formula; symmetry; system; theory; remark; result
rhombohedral ScIn2Se4 (scandium indium selenide); R-3m; freestanding sheet, 2-layer; r2SCAN; -; work function 3.89 eV
trigonal Sc2C (discandium carbide); P-3m1; (10-10)-oriented surface, 5.7 Å slab; MS-PBEl; -; density of states within about 0.2 eV of the Fermi level 1.149 states/eV per atom
rhombohedral Pb3CdSnS5 (lead cadmium tin sulfide); R3m; -; MACE-MPA-0 (machine-learned potential); -; formation energy -0.50 eV/atom
Mg2VI6; P-31m; -; PBEsol+DMFT; -; "largest lasting moment of a d shell in the paramagnet 3.015 μB; largest instantaneous moment of a d shell 3.103 μB"
YNi4GaAl2; R-3m; (11-20) surface, 10.0 Å film; HSE06; -; work function 4.35 eV
hexagonal AuCr4GeC2; P-6m2; Sb substituting for Cr (site 2 of 2), substitution level 1/16; HSEsol; doubtful: the cells may be in different spin or electronic states, so their differences needn't come from the stated change; "density of states within about 0.4 eV of the Fermi level 0.263 states/eV per atom; net spin moment of the cell 44.63 μB"
tetragonal K2MnI5 (potassium manganese iodide); I4mm; (100)-oriented surface, 12.5 Å slab; SevenNet-l3i5 (machine-learned potential); -; surface energy 0.02 J/m2
orthorhombic HfZrSn intermetallic; Pnma; -; HISS+SOC; -; computed band gap 0.00 eV
tetragonal MgTaN2 (magnesium tantalum nitride); I4_1/amd; -; HSE06; -; density of states within about 0.2 eV of the Fermi level 0.170 states/eV per atom
AlGeP; P3m1; (11-20) surface, 3.9 Å film; HSE06; -; computed band gap 1.63 eV
Zn2HfO4; C2/m; S substituting for O (3-fold site), 1 in 20; r²SCAN+D3(BJ)-ATM; -; "computed widest gap near the Fermi level 3.232 eV; computed gap between filled and empty levels 3.232 eV"
cubic ordered Si0.5Sn0.5; I2_13; (001)-oriented surface, 14.3 Å film with H-terminated surfaces; r²SCAN+SOC; -; work function 4.35 eV